Within DFT-r2SCAN, an O atom (bonded to 1 In and 2 Ga; 3.50 Å from the defect) at interstitial H (charge -1; as a hydroxyl; nearest metals Zn at 2.4 Å, Zn at 2.5 Å, In at 2.8 Å, In at 2.9 Å and In at 2.9 Å) in a-In–Ga–Zn–O with cation ratio In:Ga:Zn = 2:2:1 (remark: such values missed their lab check; a learned potential made the glass; metals trap two of the electrons, and in HSE06 such forms are almost never as stable as charge +1; includes a lasting rearrangement of the glass) is found to have a ¹⁷O quadrupole coupling constant (C_Q) of 4.65 MHz and an asymmetry parameter of the nuclear quadrupole interaction of 0.45. Within DFT-r2SCAN, an O vacancy with added 2 F near the interface of Al2O3 on Al0.25Ga0.75N(0001) (a-Al2O3/Al0.25Ga0.75N(000-1) N-face, interface 2, 1.1 Å into the a-Al2O3) (remark: one site in one model; the defect moves or rebonds away from this site; not checked against measurements) is found to have a binding energy (positive if bound) relative to 2 separate atoms of interstitial F 5.2 Å into the amorphous Al2O3 (Fermi level at mid-gap of Al0.25Ga0.75N) of 2.82 eV and a binding energy (positive if bound) relative to 2 separate atoms of interstitial F 5.2 Å into the amorphous Al2O3 (Fermi level at the CBM of Al0.25Ga0.75N) of -0.07 eV. the gas-phase protolysis AlF3 + CH3CH(CH3)OH → Al(CH3CH(CH3)O)F2 + HF was studied in collision-limit rate theory on ωB97M-V//ωB97X-D3(BJ) (remark: this method missed its lab check on rates; no saddle was found, and the real rate may be far lower; the pair may be trapped as a complex), where its log10 of an upper limit on the rate constant (cm³ molecule⁻¹ s⁻¹) at 100 °C in the high-pressure limit equals -15.7, its log10 of an upper limit on the rate constant (cm³ molecule⁻¹ s⁻¹) at 200 °C in the high-pressure limit equals -14.6, its log10 of an upper limit on the rate constant (cm³ molecule⁻¹ s⁻¹) at 300 °C in the high-pressure limit equals -13.9 and its log10 of an upper limit on the rate constant (cm³ molecule⁻¹ s⁻¹) at 400 °C in the high-pressure limit equals -13.4. Within a collision-limit estimate on r2SCAN-D4//PBE0-D3(BJ), the gas-phase reaction Te(NMe2)2 → Te(NMe2) + NMe2 (remark: not checked against measurements) is found to have a log₁₀ of the upper-bound high-pressure-limit rate coefficient in s⁻¹ at 200 °C of 3.7, a log₁₀ of the upper-bound high-pressure-limit rate coefficient in s⁻¹ at 300 °C of 6.5 and a log₁₀ of the upper-bound high-pressure-limit rate coefficient in s⁻¹ at 400 °C of 8.5. Within rev-vdW-DF2, the dissociation of adsorbed SiH4 into adsorbed SiH3 and H on Co/Si-terminated CoSi(100) with 8.5 preadsorbed Cl atoms per nm² (1.17 nm² surface supercell) (remark: the surface itself rearranges) is found to have a Si–H distance in the transition state, breaking bond of 2.22 Å, an imaginary frequency of the transition state (magnitude, rigid slab) of 513 cm^-1, a q_Bader(ads) at the TS of 0.04 e and a zero-point energy correction to the forward activation energy of -0.02 eV. Within DFT-r2SCAN, the complex formed by C replacing O and a H interstitial (C_O–H_i) in monoclinic hafnium(IV) oxide (charge +1, at a 3-fold site of O, C1 symmetry, atom: the defect's H, with 1 C and 1 Hf as neighbours) is found to have an on-site IFC along the stiffest principal axis (rest of the lattice fixed) of 34.1 eV/Å², a middle eigenvalue of the on-site force-constant matrix with all other atoms held fixed of 6.35 eV/Å², a smallest eigenvalue of the on-site force-constant matrix with all other atoms held fixed of 1.78 eV/Å² and a harmonic ZPE(H) − ZPE(D) of 89 meV. An Au interstitial (Au_i) in c-diindium trioxide (μ_i = μ_i(pure element) for every species) was studied in DFT-HSE06 (remark: a lower state may be missing; not checked against measurements), where its defect formation energy E^f for a mid-gap Fermi level equals 3.42 eV, its most stable charge state with the Fermi level at midgap equals 1 e, its E_form at the VBM (q = +4) equals 0.35 eV, its E_form at the VBM (q = +3) equals 0.58 eV, its E_form at the VBM (q = +2) equals 1.34 eV and its E_form at the VBM (q = +1) equals 2.12 eV. Ca-substituted perovskite SrTiO3 (4 Ca on Sr sites per 8 formula units) (Pmm2 (No. 25), one unstressed SQS cell, pseudocubic setting with a ≤ b ≤ c) was studied in r2SCAN+rVV10 (remark: not checked against measurements; the perovskite cell's tilts and polarity may come from its cation order), where its mean bridging-anion bond angle between neighbouring octahedra equals 160.9 degrees. Within PBEsol on HSE06 geometries, Fe replacing Zr (Fe_Zr) in monoclinic zirconium(IV) oxide (P21/c) (-1 charge state, S = 5/2, symmetry close to C1) is found to have an integrated spin density summed over all Fe sites of 4.05 electrons, an integrated spin density summed over all O sites of 0.88 electrons and an integrated spin density summed over all Zr sites of 0.07 electrons. the gas-phase ligand exchange Pt(acac)2 + AlH(CH3)2 → PtH(acac) + Al(acac)(CH3)2 (acac: acetylacetonate) was studied in ωB97X-D3(BJ), where its length of the first reactant's platinum–oxygen bond undergoing reaction equals 1.99 Å, its Pt-O Mayer BO (reacting bond, reactant 1) equals 1.21, its Pt partial charge in the first reactant (Hirshfeld scheme) equals 0.34 e, its reacting Al-H bond distance in reactant 2 equals 1.59 Å, its Al–H Mayer bond order in the second reactant (reacting bond) equals 0.94 and its Hirshfeld charge on Al in the second reactant equals 0.55 e. w-Al0.67Sc0.33N:Ga with Ga at 8.33% of cation sites ((0001) growth plane, -1% biaxial strain, disorder represented by a single quasi-random Al28Sc16Ga4N48 supercell) was studied in DFT (LDA) (remark: not checked against measurements), where its longitudinal sound velocity v_33^D equals 8.46 km/s. Within ωB97M(2)//PBE0-D3(BJ), the gas-phase reaction Mo(cod)(CO)4 → Mo(cod)(CO)3 + CO (cod: 1,5-cyclooctadiene) (remark: this method missed its lab check) is found to have a bond dissociation enthalpy (BDE) at 298 K of 159.3 kJ/mol.